compound & space group & method & result \\
\hline
InO(OH) & Pmn2₁, #31 & r²SCAN & electron mass (along c) 0.26 m_e; electron mass (along a) 0.26 m_e; electron mass (along b) 0.28 m_e \\
CrTeSe₄ & P2/m, #10 & r2SCAN+rVV10 & shear modulus 21.0 GPa; Young's modulus 52.7 GPa; Poisson ratio 0.25; density 5.73 g/cm³; hydrostatic bulk modulus 26.4 GPa; universal anisotropy index 4.2 \\
LaPdCuGa & R3m & r²SCAN & mean Bader charge (La) 1.50 e; mean Bader charge (Pd) -1.00 e; mean Bader charge (Cu) -0.43 e; mean Bader charge (Ga) -0.07 e \\
Co2ZrGe & Fm-3m & r2SCAN + SOC & spin magnetisation 0.42 T \\
ordered BaMg₂In₀.₅Ga₁.₅ & P-4m2, #115 & r²SCAN & bulk modulus 38 GPa \\
Li₂TcF₆ (lithium technetium fluoride) & P4₂/mnm, #136 & r2SCAN shifted to the HSE06 gap & onset of direct absorption at 1 per μm 4.57 eV; calculated onset above band gap 0.20 eV; onset of direct absorption at 10 per μm 7.32 eV; direct absorption at 589 nm 0.00 per μm; efficiency of an ideal solar cell 0.5 μm thick by direct absorption 0.0 % \\
PdAuZn₆ intermetallic & P4/mmm, #123 & r²SCAN & permittivity at 633 nm (ε1) -19; permittivity at 633 nm (ε2) 15 \\
Ba₄AgTa₃O₁₂ (barium silver tantalum oxide) & Im-3m, #229 & r²SCAN & volume 15 Å³/atom \\
Eu₂Re₆S₁₁ (europium rhenium sulfide) & R-3c, #167 & r2SCAN shifted to the HSE06 gap & refractive index at long wavelengths 3.05; electronic permittivity 9.31; refractive index at 589 nm 3.48; birefringence at long wavelengths 0.091; birefringence at 589 nm 0.146; onset of direct absorption at 1 per μm 2.20 eV \\
BaY₂Mo₄O₁₆ (barium yttrium molybdenum oxide) & C2/c, #15 & r²SCAN & energy above hull 0.0 meV/atom; cohesive energy 6.15 eV/atom; density 4.98 g/cm³ \\
Gd₂Cu₂O₂SeS & P4mm, #99 & r²SCAN & energy above hull 22 meV/atom; cohesive energy 5.55 eV/atom; density 7.54 g/cm³ \\
C₈H₈ClN₃O₅Ru & P-1, #2 & r2SCAN+rVV10 shifted to the HSE06 gap & onset of direct absorption at 1 per μm 3.66 eV; calculated onset above band gap 0.30 eV; onset of direct absorption at 10 per μm 3.70 eV; direct absorption at 589 nm 0.00 per μm; efficiency of an ideal solar cell 0.5 μm thick by direct absorption 0.8 % \\